Computed values

reaction MoOF4(g) + 3 HCOOH(g) → Mo(s) + 3 CO2(g) + H2O(g) + 4 HF(g) by RPBE//rev-vdW-DF2 (remark: this method missed its lab check, putting depositions too far uphill) -> reaction energy (electronic) 0.91 eV, Δ$_r$G at 200 °C, p$_i$ = 1 bar for every gas -1.64 eV, Δ$_r$G at 300 °C, p$_i$ = 1 bar for every gas -2.15 eV, Δ$_r$G at 400 °C, p$_i$ = 1 bar for every gas -2.65 eV
reaction Ru(CH2CHCHCH2)(PhEt)(g) + 12 NH3(g) → Ru(s) + 12 HCN(g) + 20 H2(g), PhEt: ethylbenzene by optB88-vdW//rev-vdW-DF2 (remark: this method missed its lab check, putting depositions too far uphill) -> reaction energy (electronic) 24.14 eV, Δ$_r$G at 200 °C, p$_i$ = 1 bar for every gas 7.34 eV, Δ$_r$G at 300 °C, p$_i$ = 1 bar for every gas 4.80 eV, Δ$_r$G at 400 °C, p$_i$ = 1 bar for every gas 2.21 eV
the reaction Rh(hfac)(CO)2(g) + 4 H2(g) → Rh(s) + 3/2 CF3CHO(g) + 5/2 CO(g) + 3/2 CH4(g) + 3/2 HF(g), hfac: hexafluoroacetylacetonate by r2SCAN+rVV10//rev-vdW-DF2 (remark: this method missed its lab check, putting depositions too far uphill) -> reaction energy (electronic) 0.02 eV, Δ$_r$G at 200 °C, p$_i$ = 1 bar for every gas -1.64 eV, Δ$_r$G at 300 °C, p$_i$ = 1 bar for every gas -2.05 eV, Δ$_r$G at 400 °C, p$_i$ = 1 bar for every gas -2.45 eV
reaction IrH(CO)4(g) + 9/2 H2O2(g) → Ir(s) + 4 CO2(g) + 5 H2O(g) by r2SCAN+rVV10//rev-vdW-DF2 (remark: this method missed its lab check, putting depositions too far uphill) -> reaction energy (electronic) -16.53 eV, Δ$_r$G at 200 °C, p$_i$ = 1 bar for every gas -18.35 eV, Δ$_r$G at 300 °C, p$_i$ = 1 bar for every gas -18.74 eV, Δ$_r$G at 400 °C, p$_i$ = 1 bar for every gas -19.11 eV